First-principles data

Crystal, System, Method, Remark, Result
cleavage of the Si–Cl bond in Si(SiH3)3–Cl (a cluster model of halogen-etched silicon) by HF in aqueous solution, "plus 4 explicit H2O, etchant conc. 1 M, proceeding associatively", r2SCAN-D4/SMD//B3LYP-D4, this method missed its lab check, "Gibbs energy of the reactant complex relative to the separated reactants (25 °C) 25.0 kJ/mol; Gibbs energy of the first transition state relative to the separated reactants (Si-F forms and H transfer, 25 °C) 31.9 kJ/mol; Gibbs energy of the intermediate relative to the separated reactants (adduct, 25 °C) 11.2 kJ/mol; Gibbs energy of the second transition state relative to the separated reactants (Si-Cl breaks, 25 °C) 38.3 kJ/mol; Gibbs energy of the product complex relative to the separated reactants (25 °C) -8.8 kJ/mol"
Si-O bond scission in Si(CH3)2(OH)-OSiH3 (low-k SiCOH cluster model) by aqueous F⁻ in the presence of NH4⁺, "3 extra explicit H2O, [preassociated etchant] = 1 M, associative mechanism", ωB97M-V/C-PCM//B3LYP-D4, this method missed its lab check, "Gibbs energy of the reactant complex relative to the separated reactants (25 °C) 22.1 kJ/mol; Gibbs energy of the first transition state relative to the separated reactants (Si-F forms, 25 °C) 63.2 kJ/mol; Gibbs energy of the intermediate relative to the separated reactants (adduct, 25 °C) 55.9 kJ/mol; Gibbs energy of the second transition state relative to the separated reactants (Si-O breaks, 25 °C) 71.3 kJ/mol; Gibbs energy of the product complex relative to the separated reactants (25 °C) 35.1 kJ/mol"
aqueous cleavage of the Si-B bond of SiH2(OH)-BH3⁻ (a cluster model of boron-doped silicon) by F⁻ with NH4⁺, "reactants plus 3 explicit H2O, preformed etchant complex conc. 1 M, direct non-adduct route", ωB97M-V/C-PCM//B3LYP-D4, this method missed its lab check, "Gibbs energy of the reactant complex relative to the separated reactants (25 °C) 18.3 kJ/mol; Gibbs energy of the first transition state relative to the separated reactants (2 H transfers, 25 °C) 117.7 kJ/mol; Gibbs energy of the first intermediate relative to the separated reactants (with the bond whole, 25 °C) 53.0 kJ/mol; Gibbs energy of the second transition state relative to the separated reactants (2 H transfers, 25 °C) 70.1 kJ/mol; Gibbs energy of the second intermediate relative to the separated reactants (with the bond whole, 25 °C) 51.3 kJ/mol; Gibbs energy of the third transition state relative to the separated reactants (Si-F forms and Si-B breaks, 25 °C) 63.2 kJ/mol"
scission of the Si-N bond of Si(NHSiH3)F2-NHSiH3 (a Si3N4 model cluster) by H2PO4⁻ in aqueous solution, "plus 3 explicit H2O, etchant conc. 1 M, proceeding associatively", ωB97M-V/SMD//B3LYP-D4, this method missed its lab check, "Gibbs energy of the reactant complex relative to the separated reactants (25 °C) 17.1 kJ/mol; Gibbs energy of the first transition state relative to the separated reactants (Si-O forms, 25 °C) 38.1 kJ/mol; Gibbs energy of the first intermediate relative to the separated reactants (adduct, 25 °C) 0.5 kJ/mol; Gibbs energy of the second transition state relative to the separated reactants (2 H transfers, 25 °C) 25.6 kJ/mol; Gibbs energy of the second intermediate relative to the separated reactants (adduct, 25 °C) -6.8 kJ/mol; Gibbs energy of the third transition state relative to the separated reactants (Si-N breaks, 25 °C) 2.8 kJ/mol"
cleavage of the Ge–O bond by H3PO4 in water for the Ge(OH)3-OSiH3 cluster model of oxidized SiGe, "plus 6 explicit H2O, etchant conc. 1 M, proceeding associatively", PBE0-D3(BJ)/SMD//B3LYP-D4, this method missed its lab check, "Gibbs energy of the reactant complex relative to the separated reactants (25 °C) 17.1 kJ/mol; Gibbs energy of the first transition state relative to the separated reactants (Ge-O forms, 25 °C) 45.7 kJ/mol; Gibbs energy of the first intermediate relative to the separated reactants (adduct, 25 °C) 28.0 kJ/mol; Gibbs energy of the second transition state relative to the separated reactants (H transfer, 25 °C) 40.6 kJ/mol; Gibbs energy of the second intermediate relative to the separated reactants (adduct, 25 °C) 39.9 kJ/mol; Gibbs energy of the third transition state relative to the separated reactants (Ge-O breaks, 25 °C) 50.1 kJ/mol"
the aqueous cleavage of the Si-O bond of SiF3-OSiH3 (a cluster model of SiO2) by F⁻, "1 further explicit water, etchant at 1 mol/L, associative path", ωB97M-V/C-PCM//B3LYP-D4, "this method missed its lab check; with so few waters the separated reactants lie too high, so the etchant seems too reactive", "Gibbs energy of the reactant complex relative to the separated reactants (25 °C) 29.2 kJ/mol; Gibbs energy of the first intermediate relative to the separated reactants (adduct, 25 °C) -55.5 kJ/mol; Gibbs energy of the second transition state relative to the separated reactants (Si-F forms and H transfer, 25 °C) 13.3 kJ/mol; Gibbs energy of the second intermediate relative to the separated reactants (adduct, 25 °C) -59.6 kJ/mol; Gibbs energy of the third transition state relative to the separated reactants (H transfer, 25 °C) -1.7 kJ/mol; Gibbs energy of the third intermediate relative to the separated reactants (adduct, 25 °C) -35.9 kJ/mol"
the aqueous cleavage of the Si-Ge bond of Si(GeH3)(OH)2-GeH3 (a cluster model of SiGe) by F⁻, "6 further explicit waters, etchant at 1 mol/L, associative path", ωB97M-V/SMD//B3LYP-D4, this method missed its lab check, "Gibbs energy of the reactant complex relative to the separated reactants (25 °C) 5.7 kJ/mol; Gibbs energy of the first transition state relative to the separated reactants (Si-F forms, 25 °C) 28.7 kJ/mol; Gibbs energy of the first intermediate relative to the separated reactants (adduct, 25 °C) 13.0 kJ/mol; Gibbs energy of the second transition state relative to the separated reactants (Si-Ge breaks, 25 °C) 23.5 kJ/mol; Gibbs energy of the second intermediate relative to the separated reactants (with the bond broken and a new group on the center, 25 °C) 0.8 kJ/mol; Gibbs energy of the third transition state relative to the separated reactants (H transfer, 25 °C) 8.2 kJ/mol"
oxidation by aqueous H2SO5 of the Si–H bond in SiGe modeled as a Si(GeH3)3–H cluster, "1 mol dm⁻³ preassociated etchant, 3 further water molecules treated explicitly, oxidation in one elementary step", PBE0-D3(BJ)/SMD//B3LYP-D4, this method missed its lab check, "Gibbs energy of the reactant complex relative to the separated reactants (25 °C) 29.8 kJ/mol; Gibbs energy of the transition state relative to the separated reactants (Si-O forms, H-O forms, Si-H breaks, O-O breaks and 2 H transfers, 25 °C) 103.2 kJ/mol; Gibbs energy of the product complex relative to the separated reactants (25 °C) -395.3 kJ/mol"
aqueous cleavage of the Si-Si bond of SiH(OH)-SiH2 in the ring SiH(OH)(SiH2)5 (a cluster model of amorphous silicon) by water, "3 additional explicit water molecules, pure water, direct pathway without an adduct", r2SCAN-D4/SMD//B3LYP-D4, this method missed its lab check, "Gibbs energy of the reactant complex relative to the separated reactants (25 °C) 8.0 kJ/mol; Gibbs energy of the first transition state relative to the separated reactants (Si-O forms, Si-Si breaks and H transfer, 25 °C) 87.7 kJ/mol; Gibbs energy of the intermediate relative to the separated reactants (with the bond broken and a new group on the center, 25 °C) 69.7 kJ/mol; Gibbs energy of the second transition state relative to the separated reactants (2 H transfers, 25 °C) 62.2 kJ/mol; Gibbs energy of the product complex relative to the separated reactants (25 °C) -68.7 kJ/mol"
aqueous-phase H2O + SiH3-SiH3 step cleaving the Si-Si bond (cluster representation of silicon), "pure water, 4 explicit water molecules added, via the associative pathway", LC-ωPBE-D3(BJ)/SMD//B3LYP-D4, this method missed its lab check, "Gibbs energy of the reactant complex relative to the separated reactants (25 °C) 22.7 kJ/mol; Gibbs energy of the first intermediate relative to the separated reactants (adduct, 25 °C) 118.8 kJ/mol; Gibbs energy of the second transition state relative to the separated reactants (Si-Si breaks, 25 °C) 137.6 kJ/mol; Gibbs energy of the second intermediate relative to the separated reactants (with the bond broken and a new group on the center, 25 °C) 124.9 kJ/mol; Gibbs energy of the third transition state relative to the separated reactants (2 H transfers, 25 °C) 125.2 kJ/mol; Gibbs energy of the product complex relative to the separated reactants (25 °C) -42.8 kJ/mol"
"aqueous Si(CH3)2(NH2)-NHSiH3 + H2PO4⁻ reaction (Si–N cleavage, SiCN cluster model)", "plus 3 explicit H2O, etchant conc. 1 M, proceeding associatively", PBE0-D3(BJ)/SMD//B3LYP-D4, this method missed its lab check, "Gibbs energy of the reactant complex relative to the separated reactants (25 °C) -0.8 kJ/mol; Gibbs energy of the first transition state relative to the separated reactants (Si-O forms, 25 °C) 43.1 kJ/mol; Gibbs energy of the first intermediate relative to the separated reactants (adduct, 25 °C) 0.3 kJ/mol; Gibbs energy of the second transition state relative to the separated reactants (H transfer, 25 °C) 12.4 kJ/mol; Gibbs energy of the second intermediate relative to the separated reactants (adduct, 25 °C) -3.9 kJ/mol; Gibbs energy of the third transition state relative to the separated reactants (Si-N breaks, 25 °C) 2.8 kJ/mol"
the aqueous cleavage of the Si-O bond of SiF3-OSiH3 (a cluster model of SiO2) by HF, "4 further explicit waters, etchant at 1 mol/L, associative path", r2SCAN-D4/SMD//B3LYP-D4, this method missed its lab check, "Gibbs energy of the reactant complex relative to the separated reactants (25 °C) 18.2 kJ/mol; Gibbs energy of the first intermediate relative to the separated reactants (adduct, 25 °C) -10.4 kJ/mol; Gibbs energy of the second transition state relative to the separated reactants (Si-O forms, 25 °C) 9.1 kJ/mol; Gibbs energy of the second intermediate relative to the separated reactants (adduct, 25 °C) 0.3 kJ/mol; Gibbs energy of the third intermediate relative to the separated reactants (adduct, 25 °C) -7.0 kJ/mol; Gibbs energy of the fourth transition state relative to the separated reactants (Si-O breaks, 25 °C) 15.1 kJ/mol"